an N vacancy near the interface of Si3N4 on the polar faces of GaN, 3.9 Å into the GaN from interface 1, the Ga face, (0001), of GaN against Si3N4, at a site bonded to 4 Ga
functional: HSE06
remark: one site in one model; this method missed its lab check
mass-weighted displacement ΔQ between the charge states (+3/+1): 7.6 amu^½ Å

4H-SiC, (Vac_C–Vac_Si) defect complex, quasi-cubic (k) C and Si sites, total magnetic moment 1 μ_B for q = -1 and 0 μ_B for q = -2, metastable configuration for q = -2
functional: HSE06
mass-weighted displacement ΔQ between the charge states (-1/-2): 0.76 amu^½ Å
largest displacement of an atom between the charge states (-1/-2): 0.07 Å

InGaZnO4 (P2/m), point defect F_i, cation-ordered structure, total magnetic moment 3 μB for q = +2 and 2 μB for q = +1, metastable configuration at q = +1
functional: DD-r2SCAN
remark: the same atoms are lower as another defect
mass-weighted displacement ΔQ between the charge states (+2/+1): 3.73 amu^½ Å
largest displacement of an atom between the charge states (+2/+1): 0.28 Å

monoclinic HfO2 (P21/c), La on Hf's site next to interstitial H, net spin 1 μB at charge +1 and 0 μB at charge 0, in a metastable form at charge 0
functional: DD-r2SCAN
mass-weighted displacement ΔQ between the charge states (+1/0): 3.69 amu^½ Å
largest displacement of an atom between the charge states (+1/0): 0.22 Å

monoclinic Ga2O3, point defect N_i, spin-polarized, total moment 1 μB at charge state +2 and 2 μB at charge state +1, not the lowest-energy structure but a metastable one at charge state +2
functional: HSE06
mass-weighted displacement ΔQ between the charge states (+2/+1): 5.48 amu^½ Å
largest displacement of an atom between the charge states (+2/+1): 0.56 Å

low quartz (SiO2), (C_O–H_i) defect complex, μ_tot(q = 0) = 1 μB, μ_tot(q = -1) = 0 μB
functional: HISS
mass-weighted displacement ΔQ between the charge states (0/-1): 1.65 amu^½ Å
largest displacement of an atom between the charge states (0/-1): 0.14 Å

monoclinic ZrO2 (P21/c), Si on Zr's site, net spin 1 μB at charge -1 and 0 μB at charge -2
functional: r²SCAN
remark: one charge would lose its carrier to a band
mass-weighted displacement ΔQ between the charge states (-1/-2): 1.57 amu^½ Å
largest displacement of an atom between the charge states (-1/-2): 0.12 Å

diamond cubic Si (Fd-3m), (Fe_i–H_i) defect complex, spin-polarized, total moment 3 μB at charge state +2 and 2 μB at charge state +1, not the lowest-energy structure but a metastable one at charge state +2
functional: r²SCAN
remark: one charge would lose its carrier to a band
mass-weighted displacement ΔQ between the charge states (+2/+1): 1.28 amu^½ Å
largest displacement of an atom between the charge states (+2/+1): 0.17 Å

beta-Si3N4, point defect Si_N, on N bonded to 3 Si at 1.74 Å on average, magnetization 1 μB per cell at charge 0 and 0 μB per cell at charge -1, not the lowest-energy form at charge 0
functional: HISS
remark: one charge is never the lowest (negative U)
mass-weighted displacement ΔQ between the charge states (0/-1): 3.45 amu^½ Å
largest displacement of an atom between the charge states (0/-1): 0.55 Å

oxygen vacancy near the a-SiO2/a-InGaZnO4 interface (model 2), 5.7 Å from interface 2 in a-SiO2, coordinated by 2 Si
functional: HSE06
remark: one site in one model; a metastable level; not converged with the cell's size; this method missed its lab check; includes rebonding
mass-weighted displacement ΔQ between the charge states (+1/0): 16.6 amu^½ Å

vacant O site near the junction of Si4O5N2 with the (001) surface of Si, 2.8 Å from interface 1 in a-Si4O5N2, coordinated by 2 Si
functional: HSE06
remark: one site in one model; one charge is only metastable; this method missed its lab check; includes rebonding
mass-weighted displacement ΔQ between the charge states (+2/+1): 5.9 amu^½ Å

A-La2O3, point defect Zn_La, μ_tot(q = +1) = 2 μB, μ_tot(q = 0) = 1 μB
functional: DD-r2SCAN
remark: the same atoms are lower as another defect
mass-weighted displacement ΔQ between the charge states (+1/0): 3.62 amu^½ Å
largest displacement of an atom between the charge states (+1/0): 0.20 Å

O vacancy near where Al2O3 meets the (0001) face of 4H-SiC, 5.4 Å inside the a-Al2O3 layer, measured from interface 1 with the Si-face (0001) of 4H-SiC, site bonded to 3 Al atoms
functional: HSE06
remark: one site in one model; includes a wider rearrangement of the stack; a lower structure may be missing; this method missed its lab check; includes rebonding
mass-weighted displacement ΔQ between the charge states (+2/0): 14.6 amu^½ Å

corundum (Al2O3), point defect P_Al, μ_tot(q = 0) = 0 μB, μ_tot(q = -1) = 1 μB
functional: HSE06
mass-weighted displacement ΔQ between the charge states (0/-1): 3.52 amu^½ Å
largest displacement of an atom between the charge states (0/-1): 0.35 Å

hexagonal GaN, point defect Pt_i, μ_tot(q = +2) = 0 μB, μ_tot(q = +1) = 1 μB
functional: HISS
mass-weighted displacement ΔQ between the charge states (+2/+1): 6.68 amu^½ Å
largest displacement of an atom between the charge states (+2/+1): 0.36 Å

zinc-blende Si0.5Ge0.5 (F-43m), point defect Pd_Si, ordered alloy, total magnetic moment 0 μB for q = 0 and 1 μB for q = -1
functional: HSE06
remark: the same atoms are lower as another defect; the spin is unsure
mass-weighted displacement ΔQ between the charge states (0/-1): 5.25 amu^½ Å
largest displacement of an atom between the charge states (0/-1): 0.22 Å

diamond (C), point defect Mo_C, μ_tot(q = +2) = 0 μB, μ_tot(q = +1) = 1 μB
functional: DD-r2SCAN
mass-weighted displacement ΔQ between the charge states (+2/+1): 5.49 amu^½ Å
largest displacement of an atom between the charge states (+2/+1): 0.53 Å

H_i point defect near the interface of a-HfO2 on a-InGa3Zn2O8, distance to interface 1 = 0.9 Å, in a-InGa3Zn2O8, CN(O) = 1 at q = +1, CN(O) = 1 at q = -1
functional: HSE06
remark: one site in one model; one charge is only metastable; includes a wider rearrangement of the stack; the H stays a proton, with its electrons on the stack's own atoms; this method missed its lab check; includes rebonding
mass-weighted displacement ΔQ between the charge states (+1/-1): 17.8 amu^½ Å

HfZrO4 (Pc), vacancy of Zr, net spin 1 μB at charge -1 and 0 μB at charge -2
functional: HSE06
mass-weighted displacement ΔQ between the charge states (-1/-2): 2.80 amu^½ Å
largest displacement of an atom between the charge states (-1/-2): 0.26 Å